DFT results

Scandium replacing hafnium complexed with zirconium replacing hafnium in polar orthorhombic HfO₂ (Pca2₁, No. 29) was studied in hybrid DFT (HSE06), where its total spin moment for q = +1 equals 2 μ_B, its total spin moment for q = 0 equals 1 μ_B and its total spin moment for q = -1 equals 0 μ_B.